DFT results

We ran r2SCAN meta-GGA on the (100) surface of SrRh2 (space group Fd-3m) (ending in Sr over 2 Rh) and found that its work function is 2.5 eV. When the (31-2) surface of NiV4S8 (space group C2/m) (terminated by S over S and V) is calculated with r2SCAN meta-GGA, the work function is 5.5 eV. We ran r2SCAN meta-GGA on the (100) surface of YB2C2 (space group P4/mbm) (terminated by B over C) and found that its work function is 5.8 eV. When the (001) surface of safflorite (CoAs2) (space group Pnnm) (terminated by CoAs2 over CoAs2) is calculated with r2SCAN meta-GGA, the work function is 4.8 eV. When the (101) surface of SrPdGe2Si (space group I4mm) (terminated by Ge over Pd) is calculated with r2SCAN meta-GGA, the work function is 4.7 eV. When the (0001) surface of Nb4VS8 (space group P63/mmc) (terminated by 4 S over 4 Nb) is calculated with r2SCAN meta-GGA, the work function is 6.2 eV. When the (100) surface of AgAsSeS (space group Pm) (ending in Ag over Se) is calculated with r2SCAN meta-GGA, the work function is 4.0 eV. When the (111) surface of HoTl3 (space group Pm-3m) (terminated by HoTl3 over HoTl3) is calculated with r2SCAN meta-GGA, the work function is 3.8 eV. We ran r2SCAN meta-GGA on the (101) surface of Sr2Ir4AlSi3 (space group P-4m2) (terminated by half a plane of Sr over IrSi) and found that its work function is 3.0 eV. When the (0001) surface of ZrOsAs (space group P-62m) (ending in Os3As2 over Zr3As) is calculated with r2SCAN meta-GGA, the work function is 5.0 eV. We ran r2SCAN meta-GGA on the (0001) surface of NiAs-type FeSb (space group P63/mmc) (ending in half a plane of Fe over Sb) and found that its work function is 3.9 eV. When the (110) surface of Cu2HgSnTe2Se2 (space group C2) (terminated by half a plane of Se over Cu, Se and Sn) is calculated with r2SCAN+rVV10, the work function is 5.4 eV.